First-principles data

formula & space group & system & method & remark & result & measured \\
\hline
rhombohedral LaTi4S8 & R-3m & - & r²SCAN & - & share of the positive part of the expansion at 300 K that modes with a negative Grüneisen parameter cancel, by r2SCAN 3 %; mean linear thermal expansion at 300 K in the full quasi-harmonic approximation by r2SCAN 11.4 10⁻⁶/K & - \\
monoclinic AgZnGaTe3 & Cm & - & r2SCAN's bands fitted to HSE06's (with spin-orbit coupling) & - & band gap of the bands used, in HSE06 with spin-orbit coupling 0.78 eV & - \\
BiGaTe & Pnma & - & G₀W₀@r2SCAN, with spin-orbit coupling where it matters, averaged at 300 K, over all directions & - & mean electron mass by G0W0 0.176 mₑ & - \\
rhombohedral Sc3GaO6 & R-3 & temperature: 300 & HSE & - & lattice thermal conductivity along c at 300 K by the Boltzmann equation in HSE06 11.71 W/(m K) & - \\
YNi3ZnAl & P2/m & - & r2SCAN, from the optical spectrum & - & plasma energy of the free electrons 4.88 eV & - \\
monoclinic Ag2CO3 & - & - & an optimally tuned hybrid with spin-orbit coupling & - & theoretical band gap 3.11 eV & band gap = 2.5 eV (monoclinic) \\
tetragonal AgGa5Se4S4 & P-42m & - & r2SCAN+rVV10 & - & density 4.64 g/cm³; energy above competing phases 13 meV/atom; cohesive energy 3.63 eV/atom & - \\
tetragonal ScZrTi2As2 & I4mm & - & r2SCAN, for the best-conducting or the mean polarisation & above a zero of ε1 at 0.39 eV that is too damped to count & energy of the lowest plasmon for the best-conducting or the mean polarisation 18.34 eV & - \\
Ca3PdAu & P21/c & - & r²SCAN & - & volume 27.2 Å³ per atom & - \\
tetragonal Tl2MnSnSe4 & I-42m & - & derived from Berry phases for the Born charges (r2SCAN+rVV10) & - & mean Born charge of Sn 2.99 e & - \\
tetragonal Zr3GeO8 & I-42m & - & G₀W₀@r2SCAN (with r2SCAN's spin-orbit coupling added) & - & theoretical excess of the least direct gap over the band gap by G0W0 with spin-orbit coupling 0.20 eV & - \\
tetragonal CeOs4B4 & P42/n & - & r²SCAN & without scattering by electrons or spins & lattice thermal conductivity along a at 300 K by the Boltzmann equation in r2SCAN 12.12 W/(m K); lattice thermal conductivity along b at 300 K by the Boltzmann equation in r2SCAN 12.12 W/(m K); lattice thermal conductivity along c at 300 K by the Boltzmann equation in r2SCAN 23.80 W/(m K); mean lattice thermal conductivity with one isotope of each element at 300 K by the Boltzmann equation in r2SCAN 16.40 W/(m K); lattice thermal conductivity in its best direction at 300 K by the Boltzmann equation in r2SCAN 23.80 W/(m K) & - \\